Simulation summary

interstitial O in amorphous InGaZnO4 (cooled at 270 K/ps), at a site where it rests at charge 0 as a peroxide ion, with O bonded to Ga at 2.05 Å, and O bonded to Zn at 1.98 Å, In at 2.28 Å, In at 2.29 Å, Fermi level at the conduction band minimum, against ½O2 by HSE06 (remark: a learned potential made the glass; not checked against measurements, and a related check on crystals missed; one site in one model; includes a lasting rearrangement of the glass) -> formation energy (charge -2) -1.06 eV
BC adsorbed on Al/Rh-terminated RhAl(110) by r2SCAN+rVV10//rev-vdW-DF2 (remark: the same calculation in rev-vdW-DF2 missed its lab check) -> formation energy (against BH3(g), CH4(g) and H2(g)) 1.63 eV
SiF2N(CH3)2(ads) on NiSi(111) with Ni/Si termination by RPBE//rev-vdW-DF2 (remark: the same calculation in rev-vdW-DF2 missed its lab check) -> formation energy (against CH4(g), NH3(g), SiH4(g), HF(g) and H2(g)) -0.94 eV
N_O defect in a-In-Ga-Zn-O with a cation ratio of In:Ga:Zn = 10:1:1, for EF at the conduction band minimum and ½N2 and ½O2 reservoirs, at the oxygen site formerly bound to gallium at 1.84 and 1.86 Å and zinc at 1.94 Å by DD-PBE0 (remark: a learned potential made the glass; not checked against measurements, and a related check on crystals missed; one site in one model; includes a lasting rearrangement of the glass) -> formation energy (charge +1) 4.46 eV, formation energy (charge -1) 3.88 eV
cyclo-CH2CH2CHCHCH adsorbed on the Co/Si-terminated CoSi(100) surface by rev-vdW-DF2 (remark: this method missed its lab check) -> formation energy (against CH4(g) and H2(g)) 3.81 eV
Al(iPr-amd)(CH3)* on the mixed Al/Co termination of CoAl(110), iPr-amd: N,N'-diisopropylacetamidinate by r2SCAN+rVV10//rev-vdW-DF2 (remark: the same calculation in rev-vdW-DF2 missed its lab check; some starts fell apart, so it may be short-lived; the slab's lower magnetic state isn't used) -> formation energy (against Al(s), CH4(g), NH3(g) and H2(g)) 5.09 eV
Ir(211) with adsorbed CCHCHC(C)C by RPBE//rev-vdW-DF2 (remark: the same calculation in rev-vdW-DF2 missed its lab check) -> formation energy (against CH4(g) and H2(g)) 8.31 eV
MoH adsorbed on the Si-terminated (10-11) surface of hexagonal MoSi2 by r2SCAN+rVV10//rev-vdW-DF2 (remark: the same calculation in rev-vdW-DF2 missed its lab check) -> formation energy (against Mo(s) and H2(g)) 0.70 eV
cyclo[CH2CHCHCHCHCH] adsorbed on Al-terminated γ-TiAl(110) by optB88-vdW//rev-vdW-DF2 (remark: the same calculation in rev-vdW-DF2 missed its lab check) -> formation energy (against CH4(g) and H2(g)) 6.05 eV
CH2CC adsorbed on Ru(0001) precovered with 3.9 O per nm², 1.02 nm² cell by rev-vdW-DF2 (remark: this method missed its lab check on clean surfaces) -> formation energy (against CH4(g) and H2(g)) 3.46 eV, change in adsorption energy from the clean surface (positive if weaker) 0.47 eV
next CH3C adsorbed on the (111) face of rhodium with an existing adlayer of 6.0 CH3C/nm², in-plane cell area 1.01 nm² by rev-vdW-DF2 (remark: this method missed its lab check on clean surfaces) -> formation energy (against CH4(g) and H2(g)) 1.21 eV, change in adsorption energy from the clean surface (positive if weaker) 0.38 eV
BO(ads) on CoSi2(111) with Si termination by rev-vdW-DF2 (remark: this method missed its lab check) -> formation energy (against BH3(g), H2O(g) and H2(g)) -1.87 eV
SiH3SiH2 on Br-covered, Si-terminated TiSi2(111) (C54 phase, Br coverage 8.8 nm⁻²), in-plane cell area 1.36 nm² by r2SCAN+rVV10//rev-vdW-DF2 (remark: the same calculation in rev-vdW-DF2 missed its lab check on clean surfaces; the surface itself rearranges; the layer rearranges into a higher form than its reference, and a lower one may exist; an adsorbed state may be short-lived; the layer has a lower arrangement that the search missed; the search may have missed a lower arrangement of the layer; may include a further rebuilding of the surface; the layer is metastable) -> formation energy (against SiH4(g) and H2(g)) 0.52 eV, change in adsorption energy from the clean surface (positive if weaker) 1.05 eV
adsorbed CH2NC on the Si-terminated (011) facet of IrSi (axes chosen so that b < a < c) by RPBE//rev-vdW-DF2 (remark: the same calculation in rev-vdW-DF2 missed its lab check) -> formation energy (against CH4(g), NH3(g) and H2(g)) 3.71 eV
one added water molecule (whole or as two hydroxyls) in amorphous In-Ga oxide (In:Ga = 3:1), mean over sites beside voids, Fermi level at the conduction band minimum, against water vapour by HISS (remark: a learned potential made the glass; not checked against measurements, and a related check on crystals missed; without dispersion) -> formation energy (charge 0, as two hydroxyls) -1.02 eV, formation energy (charge 0, as a whole molecule) -0.33 eV
interstitial hydrogen close to the interface of o-Hf0.5Zr0.5O2(100) with amorphous SiO2, 2.8 Å into the amorphous SiO2 from interface 2, bonded to 1 O at charge +1, bonded to 1 Si + 1 Zr at charge -1, Fermi level at the VBM of orthorhombic Hf0.5Zr0.5O2, against H2 molecules by HSE06 (remark: one site in one model; its depth differs with its charge; not checked against measurements) -> formation energy (charge +1) -2.82 eV, formation energy (charge -1) 4.61 eV